DFT results

DFT (r2SCAN) predicts that Al$_{3}$Zr$_{3}$C$_{5}$ in P6$_{3}$/mmc has a shear strain at the peak stress of 18 % and an ideal shear strength of the (001) planes along a of 24.6 GPa.

DFT (r2SCAN) gives Cr$_{5}$B$_{2}$P in I4/mcm a shear strain at the peak stress of 20 % and an ideal shear strength of the (001) planes along a of 21.4 GPa.

DFT (r2SCAN) predicts that GaHf$_{3}$C$_{2}$ in P6$_{3}$/mmc has a shear strain at the peak stress of 10 % and an ideal shear strength of the (001) planes along a of 8.88 GPa.

DFT (r2SCAN) gives FeNdSi$_{3}$ in I4mm a shear strain at the peak stress of 30 % and an ideal shear strength of the (001) planes along a of 12.1 GPa.

DFT (r2SCAN) predicts that TaLa$_{4}$N$_{5}$ in I4 has a shear strain at the peak stress of 24 % and an ideal shear strength of the (001) planes along a of 11.25 GPa.

DFT (r2SCAN) gives FeThSi$_{3}$ in I4mm a shear strain at the peak stress of 28 % and an ideal shear strength of the (001) planes along a of 14.94 GPa.

DFT (r2SCAN) predicts that Co$_{4}$LiB$_{4}$ in P4$_{2}$/n has a shear strain at the peak stress of 20 % and an ideal shear strength of the (001) planes along a of 14.2 GPa.

DFT (r2SCAN) gives CoNdSi$_{3}$ in I4mm a shear strain at the peak stress of 25 % and an ideal shear strength of the (001) planes along a of 13.77 GPa.